Simulation summary

| crystal | space group | system | method | remark | formation energy from the elements [eV atom⁻¹] | expt. |
|---|---|---|---|---|---|---|
| AlIr4Ta3 | P4/mmm | - | WC | doubtful: it includes the strain energy of another functional's geometry | -0.69 | - |
| Al6CuRu2 | C2/c | - | MACE-MPA-0 (machine-learned potential) | - | -0.32 | - |
| tin ditelluride (SnTe2) | P-3m1 | - | DFT-LDA | - | -0.13 | - |
| CuNi2Co7 | P3m1 | - | r²SCAN | doubtful: it includes the strain energy of another functional's geometry | 0.01 | - |
| Heusler AlCo2Nb | Fm-3m | - | GGA-PBEsol | - | -0.44 | - |
| PbAg2SiSe2Te2 | C2 | - | DFT-LDA | doubtful: it includes the strain energy of another functional's geometry | -0.13 | - |
| C10H4Bi2S2 | P21/c | - | r²SCAN+D4 | - | 0.36 | - |
| BeLi2SiTe4 | P1 | - | GGA-PBEsol | - | -0.36 | - |
| vysotskite (palladium(II) sulfide) | P42/m | - | HSE | - | -0.55 | formation enthalpy = -75 kJ/mol |
| CuNi2Ir3 | P3m1 | - | r²SCAN | doubtful: it includes the strain energy of another functional's geometry | 0.10 | - |
| La3MnAlS7 | P63 | spins ferromagnetic | HSE | doubtful: it includes the strain energy of another functional's geometry | -2.00 | - |
| BaCa3Mg4Bi4H4 | I4mm | - | vdW-DF2 | doubtful: it includes the strain energy of another functional's geometry | -0.61 | - |